Computed values

PBEsol gives 9R-barium ruthenate a mass per unit volume of 7.10 g/cc, an energy relative to competing phases of -25 meV/atom and a DOS(E_F) of 0.47 per eV per atom.
r2SCAN predicts that Al17Pd7Sc6 (space group Fm-3m) has a mass per unit volume of 5.03 g/cc, a cohesive energy of 4.56 eV/atom and a DOS(E_F) of 0.509 per eV per atom.
r2SCAN+rVV10 predicts that BeZn3S4 (space group Pmn2_1) has a mass per unit volume of 3.85 g/cc, an energy relative to competing phases of 11 meV/atom and a cohesive energy of 3.68 eV/atom.
r2SCAN+rVV10 gives Cs9PTe3 (space group Pm-3m) a mass per unit volume of 4.00 g/cc, an energy relative to competing phases of 9 meV/atom and a cohesive energy of 2.36 eV/atom.
r2SCAN+rVV10 predicts that Ca3SbO (space group Pm-3m) has a mass per unit volume of 3.96 g/cc, an energy relative to competing phases of 135 meV/atom, a cohesive energy of 4.29 eV/atom and a DOS(E_F) of 0.50 per eV per atom.
MS2 predicts that Ga16Os6Lu6Si (space group Fm-3m) has a mass per unit volume of 11.29 g/cc and a DOS(E_F) of 0.32 per eV per atom.
r2SCAN gives Na3Y4AgSe6S2 (space group P3m1) a mass per unit volume of 4.43 g/cc, an energy relative to competing phases of 18 meV/atom and a cohesive energy of 4.61 eV/atom.
r2SCAN+rVV10 predicts that CdMg2O3 (space group P-3m1) has a mass per unit volume of 5.55 g/cc, an energy relative to competing phases of 55 meV/atom and a cohesive energy of 4.65 eV/atom.